Simulation summary

compound & symmetry & system & functional & remark & work function φ [eV] \\
\hline
NbWO4 & I41md & (110) surface, 9.8 Å film & PBEsol & - & 4.99 \\
Mg8In3 & C2/m & (001) surface, 11.1 Å film & LDA & - & 3.13 \\
Al1 Fe2 & - & (0001)-oriented slab, ~10 Å thick ({111} of the parent cubic lattice), outermost Fe replaced by Mn & r2SCAN & - & 3.65 \\
Ag1 Pd1 Sr2(010) surface & No. 11 & 9.2 Å thick film & HISS & - & 2.64 \\
Nb2VSi2 & P4/mbm & (100) surface, 13.0 Å film & BEEF-vdW & - & 4.43 \\
Zr4TaN4 & I4/m & (001) surface, 9.2 Å film & LDA & - & 3.26 \\
Au1 Mo1 Ti2(110) surface & No. 123 & 4.5 Å thick film & mBEEF & - & 4.28 \\
Ag1 V1 Zr1(110) surface & No. 129 & 8.6 Å thick film & HSE06 & - & 3.90 \\
Ca1 In7 Pd2(100) surface & No. 139 & 6.9 Å thick film & PBEsol & - & 3.99 \\
Ag3 O4 & - & (010)-oriented slab, t ≈ 9 Å, outermost O atoms replaced with S & r2SCAN & - & 5.89 \\
Ba3 Ga2(110) surface & No. 15 & 6.1 Å thick film & r2SCAN & - & 2.20 \\
Al2 Ge2 Yb1 & - & (0001)-oriented slab, t ≈ 14 Å, outermost Al atoms replaced with In & rMS-RPBEl & - & 3.53 \\
NiSe & - & (110) film, about 9 Å thick, with Te for the outermost Se & HSE12s & - & 4.77 \\
Nb2Se3 & - & sheet & r²SCAN+D3(BJ)-ATM & doubtful & 5.32 \\
Al1 Ca2 Ga3(010) surface & No. 8 & 4.5 Å thick film & r²SCAN+D3(BJ) & - & 3.75 \\
Ca1 Hf2 Ir2(100) surface & No. 139 & 4.4 Å thick film & optB86b-vdW & - & 3.45 \\
Nb2 Ru6 Ta1 Ti3(10$\bar{1}$0) surface & No. 164 & 7.6 Å thick film & r2SCAN & - & 3.79 \\
Hf3NbCN2 & I4mm & (100) surface, 11.2 Å film & r²SCAN+SOC & - & 3.05 \\
Sn3 Y5(101) surface & No. 140 & 8.1 Å thick film & HSE06 & - & 3.36 \\
Ge1 Ti1 V1(101) surface & No. 129 & 9.5 Å thick film & vdW-DF-cx & - & 3.32 \\
Cu3 Si1(111) surface & No. 221 & 8.3 Å thick film & r2SCAN & - & 4.96 \\
As2 Bi2 Hf3 Zr1(11$\bar{2}$0) surface & No. 156 & 7.8 Å thick film & HSE06 & - & 4.11 \\
Al2 Ni1 Pt1(110) surface & No. 225 & 8.4 Å thick film & r2SCAN & - & 4.86 \\
Ir1 Mg6 Pd2(10$\bar{1}$0) surface & No. 164 & 7.9 Å thick film & r2SCAN & - & 3.78 \\
WNi3 & P63/mmc & (0001) surface, 8.4 Å film & r2SCAN & - & 5.20 \\
MgGa2 & I4/mmm & (110) surface, 10.7 Å film & HSE06 & - & 3.79 \\
Ti4NiGaN2 & P-6m2 & (11-20) surface, 4.4 Å film & HSE06 & - & 3.46 \\
Gd1 Te3 & No. 63 & isolated sheet, 1 monolayer & rVV10+SOC & - & 5.04 \\
Ga2 Ir1 O6 & - & (010)-oriented slab, around 10 Å in thickness, indices relative to the ordered structure's axes & LDA & - & 7.06 \\
Al3 Pt1(100) surface & No. 62 & 13.7 Å thick film & AM05 & - & 4.11 \\
As2 Ga4 In1 Sb3(100) surface & No. 119 & 6.4 Å thick film & TM & doubtful & 4.60 \\
RhZnSb & F-43m & (110) surface, 17.1 Å film & PBEsol & - & 4.63 \\